Simulation summary

PET-OMat-S (machine-learned potential) predicts that CuNb (Pm-3m) (remark: without LO-TO splitting) has a maximum zone-center phonon frequency (no LO-TO splitting) of 165 1/cm.